SnRhMg$_2$ in P6$_3$/mmc, substitutional Au impurity at the Rh site, sublattice concentration 1/8 by r2SCAN -> substitution energy 0.28 eV
HCuTlSeO$_5$ in P2$_1$/m by HSE06 (remark: not the ground state) -> calculated gap between filled and empty levels 3.622 eV, largest spin moment on one atom 0.780 μB